{"compound": "CaCo4Si6", "space_group": "I-42m", "method": "r2SCAN", "optical reflectivity R at 450 nm [%]": 49, "optical reflectivity R at 550 nm [%]": 47, "optical reflectivity R at 633 nm [%]": 46, "optical reflectivity R at 650 nm [%]": 46}
{"compound": "ZrNbGa6", "space_group": "P4/mmm", "method": "r2SCAN", "K0 [GPa]": 122}
{"compound": "CsCuMnCl5", "space_group": "#15", "method": "r2SCAN+U+rVV10", "volume per atom [Å^3/atom]": 26.7}
{"compound": "C6PF15", "space_group": "R-3", "method": "r2SCAN+rVV10", "principal component of the electric field gradient at the phosphorus site [×10²¹ V/m²]": -14.4, "asymmetry parameter η of the P EFG tensor": 0.00}
{"compound": "Mg2HfPd8", "space_group": "#12", "method": "r2SCAN", "DOS(EF) [per eV per atom]": 0.46}
{"compound": "Ag4AuZn10", "space_group": "#12", "method": "r2SCAN", "formation energy per atom [eV per atom]": 0.00}
{"compound": "Mg4NiBi", "space_group": "#15", "method": "r2SCAN", "average volume of magnesium atoms by Bader partitioning [Å3]": 9.0, "average volume of nickel atoms by Bader partitioning [Å3]": 39.5, "average volume of bismuth atoms by Bader partitioning [Å3]": 58.3}
{"compound": "CaFe6Ga6", "space_group": "#71", "method": "r2SCAN", "formation energy per atom [eV per atom]": -0.20}
{"compound": "LiTaOsGe", "space_group": "#216", "method": "r2SCAN", "calculated electronic band gap [eV]": 0.81}
{"compound": "Mg2Zn2Al", "space_group": "#127", "method": "r2SCAN", "modulus of rigidity (G) [GPa]": 30.9, "Young's modulus E [GPa]": 79.4, "ν": 0.29, "density [g/cm³]": 3.79, "bulk modulus −V(∂P/∂V) [GPa]": 61.2, "universal anisotropy factor AU": 0.09}
{"compound": "Fe8As", "space_group": "#139", "method": "r2SCAN", "imaginary part of the interband dielectric function at 3 eV": 15, "imaginary part of the interband dielectric function at 5 eV": 6.5}
{"compound": "LiSr2InGe2", "space_group": "Pnma", "method": "r2SCAN", "orbital-resolved DOS at EF for Sr 4d (eV⁻¹ per Sr atom)": 0.006, "orbital-resolved DOS at EF for In 5s (eV⁻¹ per In atom)": 0.004, "orbital-resolved DOS at EF for In 5p (eV⁻¹ per In atom)": 0.004, "orbital-resolved DOS at EF for Ge 4s (eV⁻¹ per Ge atom)": 0.001, "orbital-resolved DOS at EF for Ge 4p (eV⁻¹ per Ge atom)": 0.012}
{"compound": "RbInTe2", "space_group": "#140", "method": "r2SCAN+rVV10 shifted to the HSE06 gap", "calculated absorption onset energy minus bandgap [eV]": 0.77, "optical absorption edge at 10 μm⁻¹ (direct transitions only) [eV]": 2.88, "absorption coefficient at 589 nm from direct transitions [per μm]": 0.00, "photovoltaic efficiency limit of a 0.5 μm film from direct optical transitions [%]": 7.1}
{"compound": "BaPdAl9", "space_group": "P63/mmc", "method": "r2SCAN", "optical reflectivity R at 450 nm [%]": 71, "optical reflectivity R at 550 nm [%]": 68, "optical reflectivity R at 633 nm [%]": 68, "optical reflectivity R at 650 nm [%]": 69}
{"compound": "C5H4Cl2Cu3N3", "space_group": "#11", "method": "r2SCAN+rVV10 shifted to the HSE06 gap", "calculated absorption onset energy minus bandgap [eV]": 0.09, "optical absorption edge at 10 μm⁻¹ (direct transitions only) [eV]": 3.48, "absorption coefficient at 589 nm from direct transitions [per μm]": 0.00, "photovoltaic efficiency limit of a 0.5 μm film from direct optical transitions [%]": 15.9}
{"compound": "Ti3Co2Ni", "space_group": "P4/mmm", "method": "r2SCAN", "average volume of titanium atoms by Bader partitioning [Å3]": 10.0, "average volume of cobalt atoms by Bader partitioning [Å3]": 16.7, "average volume of nickel atoms by Bader partitioning [Å3]": 16.7}